TlPSe₂S (space group Immm, no. 71) by DFT-r2SCAN (remark: without LO-TO splitting) -> highest Γ-point phonon frequency 514 cm^-1
AgPbMgF₅ (space group Pbcn, no. 60) by DFT-r2SCAN (remark: without LO-TO splitting) -> highest Γ-point phonon frequency 545 cm^-1
Sr3(AsO4)2 (space group R-3m) by DFT-r2SCAN (remark: without LO-TO splitting) -> highest Γ-point phonon frequency 876 cm^-1
CsLuSn₂O₆ (space group Cmcm, no. 63) by DFT-r2SCAN (remark: without LO-TO splitting) -> highest Γ-point phonon frequency 554 cm^-1
corundum-type Mg₄Nb₂O₉ by DFT-r2SCAN (remark: without LO-TO splitting) -> highest Γ-point phonon frequency 807 cm^-1
LiBe₂GaS₄ (space group I4̄, no. 82) by DFT-r2SCAN (remark: without LO-TO splitting) -> highest Γ-point phonon frequency 558 cm^-1
Ca3GeBr2 (space group Immm) by r²SCAN+rVV10 (remark: without LO-TO splitting) -> highest Γ-point phonon frequency 205 cm^-1
NaCaSb (space group P-62m) by r²SCAN+rVV10 (remark: without LO-TO splitting) -> highest Γ-point phonon frequency 228 cm^-1
RbNaMg2F6 (space group R3) by DFT-r2SCAN (remark: without LO-TO splitting) -> highest Γ-point phonon frequency 496 cm^-1
La₂O₂(C₄O₄) (space group C2/m, no. 12) by r²SCAN+rVV10 (remark: without LO-TO splitting) -> highest Γ-point phonon frequency 1832 cm^-1
KAu3S2 (space group P63/mmc) by DFT-r2SCAN (remark: without LO-TO splitting) -> highest Γ-point phonon frequency 351 cm^-1
La₃SbO₆ (space group Cmc2₁, no. 36) by DFT-HSE06 (remark: without LO-TO splitting) -> highest Γ-point phonon frequency 655 cm^-1
Rb₂LiGaF₆ (space group Fm3̄m, no. 225) by DFT-r2SCAN (remark: without LO-TO splitting) -> highest Γ-point phonon frequency 508 cm^-1
KNaAl₂Te₄ (space group I422, no. 97) by r²SCAN+rVV10 (remark: without LO-TO splitting) -> highest Γ-point phonon frequency 345 cm^-1
YBiWO₆ (space group C2, no. 5) by DFT-r2SCAN (remark: without LO-TO splitting) -> highest Γ-point phonon frequency 891 cm^-1
LaCuOTe (space group P4/nmm) by DFT-r2SCAN (remark: without LO-TO splitting) -> highest Γ-point phonon frequency 409 cm^-1